crystal	system	functional	remark	E_b (positive = bound) vs. 2 isolated interstitial F atoms 4.1 Å into a-HfO2, E_F at the VBM of a-InGaZn4O7 [eV]	interstitial-F binding energy (positive if bound) relative to 2 separate F_i 4.1 Å into amorphous HfO2, Fermi energy at the a-InGaZn4O7 gap center [eV]	binding energy of 2 F atoms relative to separate interstitials 4.1 Å into amorphous HfO2 (positive if bound), Fermi level at the amorphous InGaZn4O7 conduction-band edge [eV]
V_O + 2 F near the a-HfO2/a-InGaZn4O7 interface	1.0 Å into the amorphous HfO2 from interface 1	HSE	one site in one model; the defect moves or rebonds away from this site; a lower structure may be missing; not checked against measurements	-5.81	-0.86	0.18